Calculated properties

With PET-OMAD-S (machine-learned potential), we obtain for a Hf atom occupying a Nb lattice site (site 5 of 7) in orthorhombic Nb13Pd3 in Amm2 (1 out of 26) a substitution energy E_sub of -0.1 eV.